DFT results

H2S on clean Cu2O(111), molecularly adsorbed at 0.81 per nm² by r²SCAN+rVV10 (remark: distant slab atoms move, so it may depend on the cell's size; the surface is metastable, as it has a lower form) -> shortest bond from adsorbate S to surface Cu 2.16 Å, largest S-H bond length change upon adsorption 0.014 Å
Cu(111) with adsorbed SO2 and no other surface species or termination layer, molecularly adsorbed at 1.14 per nm² by rev-vdW-DF2 -> shortest bond from adsorbate S to surface Cu 2.32 Å